## ScAlN2 [R3m], (11-20) surface, 9.8 Å film
HSE06 hybrid DFT results
ionization potential (IP): 4.85 eV

## (110)-oriented SnGeSSe surface [No. 26], film thickness 5.8 Å
DFT (PBEsol) results
ionization potential (IP): 4.84 eV

## (11-20)-oriented w-BN surface [No. 186], film thickness 7.6 Å
revPBE results
ionization potential (IP): 6.50 eV

## gallium aluminum antimonide (GaAl4Sb5) [No. 44], (100) surface, film thickness 4.3 Å
PBE+D3(BJ) results
ionization potential (IP): 4.92 eV

## (11-20)-oriented CdHgSTe surface [No. 160], film thickness 8.7 Å
DFT-LDA results
ionization potential (IP): 5.58 eV

## lithium zirconium fluoride (Li2ZrF6) [No. 162], (10-10) surface, film thickness 4.3 Å
DFT (PBEsol) results
ionization potential (IP): 8.69 eV

## (001)-oriented TiGeO4 surface [No. 88], film thickness 7.7 Å
DFT-LDA results
ionization potential (IP): 7.77 eV

## indium nitride (InN) [No. 216], (110) surface, film thickness 7.1 Å
WC results
ionization potential (IP): 5.32 eV